## CsHSe (space group P21/m), (010) surface, 11.1 Å film
r²SCAN+SOC results
remark: doubtful: it includes the strain energy of another functional's geometry
surface energy: 0.17 J/m2

## Bi2AsS2 (space group C2/m), (010) surface, 4.0 Å film
DFT-LDA results
ionization energy: 5.08 eV

## MoVTe4 (space group Cm, no. 8), free-standing 2D crystal, 2-layer stack
r²SCAN+D3(BJ) results
cleavage energy: 0.56 J/m2

## InAl5As6 (space group R3, no. 146), neutral As vacancy defect (Vac_As) (site 4 of 4), 24-atom supercell
DFT (r2SCAN) results
remark: doubtful
net spin moment of the cell: 1.002 μB

## Zr2NiAsP (space group P6_3/mmc, no. 194)
DFT (r2SCAN) results
volume: 16.7 Å³/atom

## AcCuTeO6 (space group P312), (11-20) surface, 10.4 Å film
BEEF-vdW results
remark: doubtful: it includes the strain energy of another functional's geometry
surface energy: 1.04 J/m2

## Ga6Te2Se3S (space group Cm), sheet, 1 layer
r²SCAN+D3(BJ) results
mean distance to the nearest neighbour: 2.449 Å
height between the outermost atoms: 5.419 Å
lattice constant a: 3.851 Å
lattice constant b: 22.18 Å

## Ca3LaAl8 (space group R3m, no. 160), neutral Ca vacancy defect (Vac_Ca) (next to 12 Al, 1 Ca and 3 La), 48-site supercell, all Δμ = 0 relative to the elemental phases
DFT (r2SCAN) results
formation energy: 1.88 eV

## Rh2ZnSn4(10-11) surface (space group R-3m, no. 166), t_film = 11.1 Å
DFT (r2SCAN) results
work function: 4.47 eV

## Hf3RhPd2Al3(10-10) surface (space group P-62m, no. 189), t_film = 6.2 Å
hybrid DFT (HSE06) results
density of states within about 0.2 eV of the Fermi level: 0.679 states/eV per atom

## Mg4NiAu2(10-10) surface (space group R-3m, no. 166), t_film = 3.9 Å
DFT (r2SCAN) results
density of states within about 0.2 eV of the Fermi level: 0.429 states/eV per atom

## Cs3PS3 (space group R3m, no. 160)
hybrid DFT (HSE06) results
calculated band gap: 3.31 eV

## Sc4GeS2 (space group P21/m), Al substituting for Ge, 1 in 4
TM results
remark: doubtful: it includes the strain energy of another functional's geometry
substitution energy: 1.44 eV

## Hf5CN4(100) surface (space group C2/m, no. 12), t_film = 18.5 Å
BEEF-vdW results
remark: doubtful: it includes the strain energy of another functional's geometry
surface energy: 2.56 J/m2

## Ca2AlCrF10 (space group P-1, no. 2)
PBEsol+U results
calculated band gap: 3.38 eV

## Ta3W2Ru(110) surface (space group P4/mmm, no. 123), t_film = 9.0 Å
DFT (r2SCAN) results
mean distance to the nearest neighbour: 2.685 Å
distance between the film's outermost nuclei: 6.759 Å
shortest distance between two atoms: 2.570 Å